First-principles data

HfPt$_2$S$_3$Se$_3$, substitutional nitrogen on the sulfur site (site 2 of 3) in a sheet, substitution level 1/9
functional: DFT (LDA)
total magnetic moment per cell: 0.993 Bohr magnetons
maximum atom-resolved spin moment: 0.647 Bohr magnetons

2H graphite (C), substitutional beryllium (site 1 of 2), substitution level 1/48
functional: rVV10
remark: doubtful: the cell's symmetry or starting geometry may have kept it from a lower structure
ΔE$_{sub}$: 4.9 eV

zircon-type YVO$_4$, substitutional rhodium on the yttrium site, substitution level 1/6
functional: DFT-PBEsol
total magnetic moment per cell: 4 Bohr magnetons
maximum atom-resolved spin moment: 2.540 Bohr magnetons

HfPtTe$_4$ (#164), neutral hafnium-on-tellurium antisite defect (next to 3 Hf), cell size N$_{atoms}$ = 24
functional: r2SCAN+rVV10
DOS within ~0.4 eV of E$_F$: 0.429 states/eV per atom

Rb2TiCl4Br2 (I4/mmm), (100) surface, 3.6 Å film
functional: DFT (LDA)
electron affinity χ: 4.6 eV

NbRhP (#62)
functional: DFT-PBEsol
DOS within ~0.4 eV of E$_F$: 0.634 states/eV per atom

HfTa2Mn3 (P4/mmm), (110) surface, 8.6 Å film
functional: DFT-HSE06
work function φ: 4.6 eV

Hf2ZrTiN4 (P3m1), S substituting for N (next to 6 Hf), 1 in 16
functional: DFT-HSE06
remark: doubtful
ΔE$_{sub}$: 2.8 eV

RhCoNi$_4$Al$_6$ (#25), substitutional zinc on the nickel site (site 4 of 4), substitution level 1/8
functional: PBEsol+DMFT
highest long-lived on-site d-electron moment in the paramagnetic (PM) phase: 0.340 Bohr magnetons
highest instantaneous on-site magnetic moment of the d electrons: 1.346 Bohr magnetons

HfTiN$_2$(11-20) surface (#166), 9.3 Å thin film
functional: r2SCAN+SOC
DOS within ~0.2 eV of E$_F$: 0.422 states/eV per atom

Hf$_3$VO$_8$ (#12), neutral oxygen vacancy (site 3 of 3), cell size N$_{atoms}$ = 36
functional: TASK
total magnetic moment per cell: 5 Bohr magnetons
maximum atom-resolved spin moment: 1.903 Bohr magnetons

Sc$_2$In$_3$GaN$_6$ (#156), substitutional magnesium on the indium site (site 1 of 3), substitution level 1/9
functional: MACE-MPA-0 (machine-learned potential)
ΔE$_{sub}$: -2.6 eV

NaLi$_2$Ba$_3$SbBi$_2$ (#38)
functional: WC
electron band mass: 0.26 mₑ

Al$_5$P$_3$AsSb(11-20) surface (#160), 8.0 Å thin film
functional: DFT-PBEsol
electron affinity χ: 4.4 eV

Ag4Al3GaSe8 (P1)
functional: DFT-r2SCAN
formation energy from the elements: -0.7 eV atom⁻¹

Ta$_2$V$_3$Mo (#166)
functional: RPA@r2SCAN
formation energy from the elements: -0.2 eV atom⁻¹